DFT results

Formula  Case  Method  Remark  Result
shorted MIM capacitor with a wurtzite Al₀.₆₇Sc₀.₃₃N(0001) dielectric and Al(111) electrodes  8 cation planes thick, ordered alloy with zigzag chains of the rarer cation, fcc Al strained to fit the film, abrupt single-domain model, polarized from bottom to top, with one N vacancy in the layer of cation plane 3 from the bottom, one per 55 Å², neutral cell  PBEsol on r2SCAN+rVV10 geometries  not checked against measurements; an electrode reconstructed  defect formation energy of the vacancy (chemical potential from N₂ at 0 K, no correction applied) 4.31 eV
a shorted capacitor of polar (Pca21) Hf0.5Zr0.5O2 (111) between Ir(111) electrodes  6 cation planes thick, ordered alloy, fcc Ir strained to fit the film, abrupt single-domain model, polarization counted from cubic fluorite, polarized from bottom to top, with one O vacancy just under cation plane 3 from the bottom (by its place in the cubic fluorite), on a site that is threefold in the bulk, one per 45 Å², neutral cell  RPBE on r2SCAN+rVV10 geometries  not checked against measurements; includes a local reversal of the film's polarization  defect formation energy of the vacancy (chemical potential from O₂ at 0 K, no correction applied) 4.59 eV
MFM capacitor at 0 V (ferroelectric: Pca21 Hf₀.₅Zr₀.₅O₂ (111), both electrodes: Rh (111))  6 cation planes thick, ordered alloy, fcc Rh strained to fit the film, abrupt single-domain model, polarization counted from cubic fluorite, polarized from bottom to top, with one O vacancy just under cation plane 3 from the bottom (by its place in the cubic fluorite), on a site that is threefold in the bulk, one per 45 Å², neutral cell  RPBE on r2SCAN+rVV10 geometries  not checked against measurements; includes a local reversal of the film's polarization; the defect may be spread over several sites; includes a change in the film far from the defect; includes a slide or shear of the stack; includes the electrode's rearranging  defect formation energy of the vacancy (chemical potential from O₂ at 0 K, no correction applied) 3.88 eV
polar Pca2_1 HfO₂(111) slab between the (0001) faces of two ruthenium electrodes shorted together  6 cation planes thick, hcp Ru strained to fit the film, abrupt single-domain model, polarization counted from cubic fluorite, polarized from bottom to top, with one O vacancy just under cation plane 2 from the bottom (by its place in the cubic fluorite), on a site that is threefold in the bulk, one per 45 Å², neutral cell  PBEsol on r2SCAN+rVV10 geometries  not checked against measurements; includes a local reversal of the film's polarization; the defect may be spread over several sites; includes a slide or shear of the stack  defect formation energy of the vacancy (chemical potential from O₂ at 0 K, no correction applied) 4.88 eV